DFT results

Compound & Symmetry & Case & Functional & Remark & ΔV/V0 [%] \\
\hline
anatase TiO2 & I4_1/amd & external pressure of 1.5 GPa & PBEsol & - & -0.829 \\
AlB2-type MgB2 & - & external pressure of 20 GPa & PBEsol & - & -10.54 \\
NaSbF6 & Fm-3m & at 3 GPa & r²SCAN & doubtful & -7.657 \\
Ti3Al & P6_3/mmc & external pressure of 1.5 GPa & PBEsol & - & -1.178 \\